DFT results

| compound | space group | case | functional | remark | result |
|---|---|---|---|---|---|
| LuH → Lu + H (gas phase) | - | - | CCSD(T)//ωB97X-D3(BJ) | not checked against measurements; includes a large, rough spin-orbit shift; an atom's spin-orbit lowering may be too small | energy required to break the bond at T = 0 K 3.16 eV |
| CH3C(O)CHCHCHCHCH adsorbed on Mo(110) | - | - | optB88-vdW//rev-vdW-DF2 | the same calculation in rev-vdW-DF2 missed its lab check | E_f [CH₄(g)/H₂O(g)/H₂(g) reference] 3.91 eV |
| amorphous HfO₂ with 6.7×10¹⁴ OH/cm² | - | reaction C3H9Si* + H2O → C3H10OSi + H* at a full inhibitor layer of chlorotrimethylsilane (bound by SiMe3Cl + H* → SiC3H9* + HCl; 2.5 per nm²), lateral cell area: 1.19 nm² | ωB97M-V//r2SCAN+rVV10 | r2SCAN+rVV10 missed its lab check on layers' densities and losses; one patch of a glass that a learned potential made | surface reaction barrier starting from the adsorbed state 2.18 eV; ETS relative to the separated reactants 1.16 eV; energy of the adsorbed products relative to the separated reactants -0.34 eV; reaction energy between isolated reactants and isolated products 0.51 eV; reaction energy for desorption of the gaseous product 0.85 eV |
| BAs | F-43m | (111) coherent twin boundary, rotation twin, with 2×10²⁰ mobile holes per cubic centimetre | PBEsol on r2SCAN geometries | not checked against measurements | fault energy per unit area -0.9 mJ/m² |
| reaction of adsorbed Si₂H₆ with adsorbed F to form adsorbed SiH₃SiH₂ and HF on silicon-terminated RhSi(011) (MnP-type structure with b < a < c) | - | - | optB88-vdW//rev-vdW-DF2 | not checked against measurements; an adsorbate has partly split | ΔE of reaction with adsorbates at infinite separation 0.60 eV |
| a Si dangling bond (backed by three C) near the interface of SiO2 on the polar faces of 4H-SiC | - | 0.8 Å into the 4H-SiC from interface 1, the Si face, (0001), of 4H-SiC against SiO2, total charge 0, reaction: Si-H → bare Si + H in a nearby bond | RPBE + transition-state theory with a kT/h prefactor | one path at one site in one model; the bonds that change differ from those named; a lower spin state wasn't relaxed; the same calculation in HSE06 missed its lab check | log10 of the reverse-reaction rate per second with zero-point vibrational energy correction, 125 °C -11.3; log10 of the reverse-reaction rate per second with zero-point vibrational energy correction, 400 °C -1.2 |
| amorphous InGaZnO4 | - | Zn atom (bonded to 4 O at 1.89 to 1.99 Å), defect-free, quenched sample 4 | HSE06 on r2SCAN geometries | such values missed their lab check; a learned potential made the glass | ⁶⁷Zn quadrupole coupling constant (C_Q) 22.7 MHz |
| Cl-covered Si(001)-2×1 | - | reaction GeH2(g) + Cl* → GeH2Cl* (insertion in a surface bond) at a surface Ge atom next to Ge, 2.36 nm² cell | ωB97M-V//r2SCAN+rVV10 | not checked against measurements; a barrierless path may exist | barrier height referenced to the adsorbed state 0.11 eV; ETS relative to separated reactants -0.36 eV; reverse barrier 1.78 eV; overall energy barrier (largest rise from any state to a later one) 0.11 eV |
| Σ11(113)[1-10] symmetric tilt boundary in an fcc Au bicrystal | - | - | DFT (PBEsol) | the same calculation in r2SCAN missed its lab check; sensitive to the k-points | γGB 0.174 J/m^2 |
| zinc-blende AlP | F-43m | Co_Al center, defect charge -1, spin magnetic moment 3 μB | r2SCAN meta-GGA | - | diagonal element of the isotropic on-site force-constant matrix of Co 9.7 eV/Å² |
| IrCl₂(ad) + H(ad) → IrCl(ad) + HCl(ad) on IrSi(011) (Si termination, b < a < c) | - | - | RPBE//rev-vdW-DF2 | - | activation energy Ea (reference: reactants adsorbed separately) 0.77 eV |
| bare α-Al₂O₃(0001) slab | - | etch step CH2F2(g) → CH2F (on 1 O) + F (on 1 Al) (CH2F2 breaking its C-F bond), periodic slab with a lateral area of 1.37 nm² | RPBE//r2SCAN+rVV10 | not checked against measurements | pre-reaction adsorption energy (negative = favorable) -0.31 eV; product energy relative to the separated reactants -1.23 eV |
| dehydrated surface of amorphous SiO₂ bearing strained, exposed Si centers and 1.4 free OH groups per square nanometer | - | reaction O-H* + SiHCl3 → O-SiHCl2* + HCl, lateral cell area: 1.45 nm² | r2SCAN+rVV10 | one patch of a glass that a learned potential made; the slab has a lower form | dTS(H–Cl) of the bond formed in the reaction 1.83 Å; dTS(Si–O) of the bond formed in the reaction 1.78 Å; dTS(O–H) of the bond cleaved in the reaction 1.04 Å; dTS(Si–Cl) of the bond cleaved in the reaction 2.44 Å; lower bound on the magnitude of the imaginary vibrational frequency at the transition state 126 cm⁻¹ |
| Zn placed in a single Ti vacancy 4.2 Å below the γ-TiAl(110) surface with Al termination | - | hkl relative to the axes of the 4-atom unit cell | rev-vdW-DF2 | - | Zn height above the topmost atoms of the clean surface -4.14 Å; deviation of the zinc atom from the regular lattice position 0.01 Å; shortest d(Zn–Ti) 2.73 Å; shortest d(Zn–Al) 2.84 Å; Bader effective charge of Zn -0.70 e; maximal displacement magnitude among host atoms 0.10 Å |
| the gas-phase addition Mo((CH3)3CN)2(N(CH3)2)2 + H2O → Mo((CH3)3CNH)((CH3)3CN)(N(CH3)2)2(OH) | - | - | PBE0-D3(BJ)//ωB97X-D3(BJ) | not checked against measurements | enthalpy of reaction at 298 K -9.2 kJ mol⁻¹ |
| an isolated pair of neutral I and Cs atoms | - | lowest electronic state found, spin-unrestricted | scalar-relativistic PBE0 | unlike r2SCAN's | net unpaired electron count at an internuclear distance of 0.6 Å 4; net unpaired electron count at an internuclear distance of 0.8 Å 6 |